Calculated properties

formula; symmetry; functional; result
Co5Ni3; Cmmm; r2SCAN meta-GGA; "nearest-neighbour spacing d(Ni–Ni) 2.43 angstrom; nearest-neighbour spacing d(Co–Co) 2.45 angstrom"
CuPdP2O7; C2; r2SCAN+U; "minimum P–O interatomic distance 1.49 angstrom; minimum Cu–O interatomic distance 1.89 angstrom; minimum Pd–O interatomic distance 2.02 angstrom"
C20H30MnN16O4S2; P-1; r2SCAN+rVV10; "minimum C–H interatomic distance 1.08 angstrom; minimum C–N interatomic distance 1.18 angstrom; minimum O–N interatomic distance 1.22 angstrom; minimum C–S interatomic distance 1.62 angstrom; minimum Mn–N interatomic distance 2.16 angstrom"
Fe4Pd2Pt3; C2/m; r2SCAN meta-GGA; "nearest-neighbour spacing d(Fe–Fe) 2.57 angstrom; minimum Fe–Pt interatomic distance 2.58 angstrom; minimum Fe–Pd interatomic distance 2.59 angstrom"
Pt5SiSb; P4/mmm; r2SCAN meta-GGA; "minimum Pt–Si interatomic distance 2.45 angstrom; minimum Pt–Sb interatomic distance 2.80 angstrom"
Ir2MoAl; P4/mmm; r2SCAN meta-GGA; "minimum Ir–Al interatomic distance 2.58 angstrom; minimum Ir–Mo interatomic distance 2.75 angstrom"
C15H19ClO3; P-1; r2SCAN+rVV10; "minimum C–H interatomic distance 1.08 angstrom; minimum C–O interatomic distance 1.21 angstrom; nearest-neighbour spacing d(C–C) 1.38 angstrom; minimum C–Cl interatomic distance 1.73 angstrom"
KCu2OsBr8; P-1; r2SCAN+U+rVV10; "minimum Cu–Br interatomic distance 2.37 angstrom; minimum Os–Br interatomic distance 2.45 angstrom; minimum K–Br interatomic distance 3.30 angstrom"